Simulation summary

layer of C adatoms on the Si-terminated (111) surface of NiSi$_{2}$, 1.15 nm² surface supercell | r2SCAN+rVV10//rev-vdW-DF2 (remark: not checked against measurements; the surface itself rearranges; lies above a mixture of thinner and denser layers in rev-vdW-DF2) | integral formation energy per adsorbate at 3.5 nm⁻², CH$_{4}$(g)/H$_{2}$(g) references 3.36 eV
copper (111) substrate carrying an adsorbed layer of atomic fluorine, 0.9 nm² surface supercell | optB88-vdW//rev-vdW-DF2 | average formation energy per adsorbed species at 15.5 per square nanometre, relative to F$_{2}$ in the gas phase -2.33 eV | average formation energy per adsorbed species at 17.7 per square nanometre, relative to F$_{2}$ in the gas phase -2.12 eV
OH adlayer on the Co/Si-terminated CoSi$_{2}$(110) surface, 1.21 nm² surface supercell | rev-vdW-DF2 (remark: not checked against measurements; the surface itself rearranges; at best metastable in rev-vdW-DF2; may be far too high, as forms that rebuild the surface were set aside) | integral formation energy per adsorbate at 14.8 nm⁻², H$_{2}$O(g)/H$_{2}$(g) references -0.69 eV
layer of H adatoms on the Al-terminated (100) surface of NiAl, 1.0 nm² surface supercell | rev-vdW-DF2 (remark: not checked against measurements) | average formation energy per adsorbed species at 1.0 per square nanometre, relative to H$_{2}$ in the gas phase -0.52 eV | average formation energy per adsorbed species at 4.0 per square nanometre, relative to H$_{2}$ in the gas phase -0.47 eV | average formation energy per adsorbed species at 6.0 per square nanometre, relative to H$_{2}$ in the gas phase -0.43 eV | average formation energy per adsorbed species at 8.0 per square nanometre, relative to H$_{2}$ in the gas phase -0.38 eV | average formation energy per adsorbed species at 10.0 per square nanometre, relative to H$_{2}$ in the gas phase -0.34 eV | average formation energy per adsorbed species at 12.1 per square nanometre, relative to H$_{2}$ in the gas phase -0.29 eV
C adlayer on CsCl-type RuSi (110) with a mixed Ru–Si termination, 0.97 nm² surface supercell | rev-vdW-DF2 (remark: not checked against measurements; the surface itself rearranges; lies above a mixture of thinner and denser layers in rev-vdW-DF2) | integral formation energy per adsorbate at 6.2 nm⁻², CH$_{4}$(g)/H$_{2}$(g) references 2.62 eV | integral formation energy per adsorbate at 8.2 nm⁻², CH$_{4}$(g)/H$_{2}$(g) references 2.65 eV | integral formation energy per adsorbate at 10.3 nm⁻², CH$_{4}$(g)/H$_{2}$(g) references 2.67 eV | integral formation energy per adsorbate at 12.3 nm⁻², CH$_{4}$(g)/H$_{2}$(g) references 2.66 eV
NH$_{2}$ adlayer on the Si-terminated NbSi$_{2}$(10$\bar{1}$2) surface, 1.53 nm² surface supercell | RPBE//rev-vdW-DF2 (remark: not checked against measurements; the surface itself rearranges; at best metastable in rev-vdW-DF2; may be far too high, as forms that rebuild the surface were set aside) | integral formation energy per adsorbate at 14.3 nm⁻², NH$_{3}$(g)/H$_{2}$(g) references 0.23 eV
an adlayer of atomic Ti on Si-terminated C54-TiSi2(111), 1.36 nm² cell | RPBE//rev-vdW-DF2 (remark: not checked against measurements; the surface itself rearranges; at best metastable in rev-vdW-DF2; the program warned about an electronic state; may be far too high, as forms that rebuild the surface were set aside) | ΔE$_{f}$ per adsorbate at 7.3 nm^-2 vs. Ti(s), mean -0.13 eV | ΔE$_{f}$ per adsorbate at 22.0 nm^-2 vs. Ti(s), mean 0.25 eV
CHC* adlayer on Ni–Si-terminated NiSi(010) (cell axes b < a < c), 1.16 nm² surface supercell | optB88-vdW//rev-vdW-DF2 (remark: not checked against measurements) | integral formation energy per adsorbate at 0.9 nm⁻², CH$_{4}$(g)/H$_{2}$(g) references 2.84 eV
an adlayer of atomic C on Al/Co-terminated CoAl(110), 0.91 nm² cell | optB88-vdW//rev-vdW-DF2 (remark: not checked against measurements; the program warned about an electronic state) | integral formation energy per adsorbate at 8.8 nm⁻², CH$_{4}$(g)/H$_{2}$(g) references 2.45 eV
layer of P adatoms on the Si-terminated (112) surface of tetragonal MoSi$_{2}$, 1.24 nm² surface supercell | rev-vdW-DF2 (remark: not checked against measurements) | integral formation energy per adsorbate at 0.8 nm⁻², PH$_{3}$(g)/H$_{2}$(g) references -1.13 eV | integral formation energy per adsorbate at 2.4 nm⁻², PH$_{3}$(g)/H$_{2}$(g) references -1.16 eV | integral formation energy per adsorbate at 4.8 nm⁻², PH$_{3}$(g)/H$_{2}$(g) references -0.91 eV
adlayer of acac on Mo(321), 1.67 nm² cell, acac: acetylacetonate | optB88-vdW//rev-vdW-DF2 (remark: not checked against measurements; a forced packing, past saturation) | average formation energy per adsorbate at a coverage of 4.2 nm⁻², relative to gas-phase CH$_{4}$, H$_{2}$O and H$_{2}$ 2.90 eV | average formation energy per adsorbate at a coverage of 4.8 nm⁻², relative to gas-phase CH$_{4}$, H$_{2}$O and H$_{2}$ 3.37 eV | average formation energy per adsorbate at a coverage of 5.4 nm⁻², relative to gas-phase CH$_{4}$, H$_{2}$O and H$_{2}$ 3.97 eV
layer of C adatoms on the Si-terminated (112) surface of tetragonal WSi$_{2}$, 1.24 nm² surface supercell | rev-vdW-DF2 (remark: not checked against measurements; the surface itself rearranges) | integral formation energy per adsorbate at 2.4 nm⁻², CH$_{4}$(g)/H$_{2}$(g) references 2.10 eV | integral formation energy per adsorbate at 8.0 nm⁻², CH$_{4}$(g)/H$_{2}$(g) references 2.14 eV | integral formation energy per adsorbate at 8.8 nm⁻², CH$_{4}$(g)/H$_{2}$(g) references 2.21 eV | integral formation energy per adsorbate at 9.6 nm⁻², CH$_{4}$(g)/H$_{2}$(g) references 2.42 eV
cobalt (0001) substrate carrying an adsorbed layer of atomic iodine, 0.85 nm² surface supercell | optB88-vdW//rev-vdW-DF2 (remark: not checked against measurements) | average formation energy per adsorbed species at 1.2 per square nanometre, relative to I2 in the gas phase -2.10 eV | average formation energy per adsorbed species at 2.4 per square nanometre, relative to I2 in the gas phase -2.10 eV | average formation energy per adsorbed species at 3.5 per square nanometre, relative to I2 in the gas phase -2.11 eV | average formation energy per adsorbed species at 4.7 per square nanometre, relative to I2 in the gas phase -2.12 eV | average formation energy per adsorbed species at 5.9 per square nanometre, relative to I2 in the gas phase -1.91 eV | average formation energy per adsorbed species at 7.1 per square nanometre, relative to I2 in the gas phase -1.71 eV
an adlayer of CH3O on Al-terminated Al3Ti(110), 1.4 nm² cell | rev-vdW-DF2 (remark: not checked against measurements; the surface itself rearranges; at best metastable in rev-vdW-DF2; may be far too high, as forms that rebuild the surface were set aside) | average formation energy per adsorbate at a coverage of 13.6 nm⁻², relative to gas-phase CH$_{4}$, H$_{2}$O and H$_{2}$ 0.41 eV
CH$_{3}$O adsorbate layer on Si-terminated PtSi(011), indexed with b < a < c, 1.58 nm² surface supercell | RPBE//rev-vdW-DF2 (remark: not checked against measurements; the surface itself rearranges; may be far too high, as forms that rebuild the surface were set aside) | average formation energy per adsorbate at a coverage of 7.6 nm⁻², relative to gas-phase CH$_{4}$, H$_{2}$O and H$_{2}$ 0.70 eV | average formation energy per adsorbate at a coverage of 10.1 nm⁻², relative to gas-phase CH$_{4}$, H$_{2}$O and H$_{2}$ 1.22 eV | average formation energy per adsorbate at a coverage of 10.8 nm⁻², relative to gas-phase CH$_{4}$, H$_{2}$O and H$_{2}$ 1.38 eV
ruthenium (0001) substrate carrying an adsorbed layer of atomic phosphorus, 1.02 nm² surface supercell | r2SCAN+rVV10//rev-vdW-DF2 (remark: at best metastable in rev-vdW-DF2; a forced packing, past saturation) | integral formation energy per adsorbate at 16.7 nm⁻², PH$_{3}$(g)/H$_{2}$(g) references -1.07 eV | integral formation energy per adsorbate at 17.7 nm⁻², PH$_{3}$(g)/H$_{2}$(g) references -0.93 eV
layer of surface-bound N(CH$_{3}$)$_{2}$ on (021)-oriented ZrSi$_{2}$ with silicon termination (unit cell with c < a < b), 0.92 nm² surface supercell | r2SCAN+rVV10//rev-vdW-DF2 (remark: not checked against measurements; the surface itself rearranges; a forced packing, past saturation) | average formation energy per adsorbate at a coverage of 6.6 nm⁻², relative to gas-phase CH$_{4}$, NH$_{3}$ and H$_{2}$ 2.01 eV
Mo/N-terminated β-Mo$_{2}$N(001) covered with atomic bromine, 1.08 nm² surface supercell | r2SCAN+rVV10//rev-vdW-DF2 (remark: not checked against measurements) | average formation energy per adsorbed species at 0.9 per square nanometre, relative to Br$_{2}$ in the gas phase -2.98 eV | average formation energy per adsorbed species at 1.9 per square nanometre, relative to Br$_{2}$ in the gas phase -2.99 eV | average formation energy per adsorbed species at 3.7 per square nanometre, relative to Br$_{2}$ in the gas phase -2.94 eV | average formation energy per adsorbed species at 5.6 per square nanometre, relative to Br$_{2}$ in the gas phase -2.89 eV | average formation energy per adsorbed species at 6.5 per square nanometre, relative to Br$_{2}$ in the gas phase -2.71 eV | average formation energy per adsorbed species at 7.4 per square nanometre, relative to Br$_{2}$ in the gas phase -2.51 eV
(001) facet of θ-CuAl$_{2}$, Al-terminated, with adsorbed NH, 1.46 nm² surface supercell | rev-vdW-DF2 (remark: not checked against measurements; lies above a mixture of thinner and denser layers in rev-vdW-DF2) | integral formation energy per adsorbate at 6.2 nm⁻², NH$_{3}$(g)/H$_{2}$(g) references -1.39 eV | integral formation energy per adsorbate at 8.2 nm⁻², NH$_{3}$(g)/H$_{2}$(g) references -1.18 eV
nickel (111) substrate carrying an adsorbed layer of atomic aluminum, 0.85 nm² surface supercell | optB88-vdW//rev-vdW-DF2 (remark: not checked against measurements; at best metastable in rev-vdW-DF2; lies above a mixture of thinner and denser layers in rev-vdW-DF2) | ΔE$_{f}$ per adsorbate at 16.5 nm^-2 vs. Al(s), mean -0.59 eV
an adlayer of atomic C on Co/Si-terminated CoSi(100), 1.17 nm² cell | optB88-vdW//rev-vdW-DF2 (remark: not checked against measurements; the surface itself rearranges) | integral formation energy per adsorbate at 0.9 nm⁻², CH$_{4}$(g)/H$_{2}$(g) references 2.52 eV | integral formation energy per adsorbate at 3.4 nm⁻², CH$_{4}$(g)/H$_{2}$(g) references 2.51 eV | integral formation energy per adsorbate at 5.1 nm⁻², CH$_{4}$(g)/H$_{2}$(g) references 2.52 eV | integral formation energy per adsorbate at 6.8 nm⁻², CH$_{4}$(g)/H$_{2}$(g) references 2.52 eV | integral formation energy per adsorbate at 8.5 nm⁻², CH$_{4}$(g)/H$_{2}$(g) references 2.58 eV
adlayer of MeCp on Al/Sc-terminated Al3Sc(111), 1.16 nm² surface supercell | optB88-vdW//rev-vdW-DF2 (remark: not checked against measurements; the surface itself rearranges) | integral formation energy per adsorbate at 3.4 nm⁻², CH$_{4}$(g)/H$_{2}$(g) references 5.32 eV
adsorbate layer of CHC on Si-terminated RhSi(011) with the MnP structure (axes c > a > b), 1.58 nm² surface supercell | rev-vdW-DF2 (remark: not checked against measurements; the surface itself rearranges) | integral formation energy per adsorbate at 6.3 nm⁻², CH$_{4}$(g)/H$_{2}$(g) references 3.76 eV | integral formation energy per adsorbate at 10.7 nm⁻², CH$_{4}$(g)/H$_{2}$(g) references 4.02 eV
an adlayer of CHC on N-terminated ε-TaN(10-11), 1.12 nm² cell | r2SCAN+rVV10//rev-vdW-DF2 (remark: not checked against measurements) | integral formation energy per adsorbate at 0.9 nm⁻², CH$_{4}$(g)/H$_{2}$(g) references 2.04 eV | integral formation energy per adsorbate at 2.7 nm⁻², CH$_{4}$(g)/H$_{2}$(g) references 2.17 eV | integral formation energy per adsorbate at 3.6 nm⁻², CH$_{4}$(g)/H$_{2}$(g) references 2.14 eV | integral formation energy per adsorbate at 4.5 nm⁻², CH$_{4}$(g)/H$_{2}$(g) references 2.60 eV | integral formation energy per adsorbate at 5.4 nm⁻², CH$_{4}$(g)/H$_{2}$(g) references 2.91 eV | integral formation energy per adsorbate at 6.3 nm⁻², CH$_{4}$(g)/H$_{2}$(g) references 3.18 eV